Calculated properties

an isolated pair of neutral Fe and Cs atoms, lowest electronic state found, relative to the separate atoms
functional: scalar-relativistic ωB97M-V
remark: not checked against measurements
E_int at R = 1.3 Å: 42.48 eV
E_int at R = 1.4 Å: 27.72 eV
E_int at R = 1.5 Å: 18.18 eV
E_int at R = 1.6 Å: 12.00 eV
E_int at R = 1.8 Å: 5.539 eV
E_int at R = 2 Å: 2.472 eV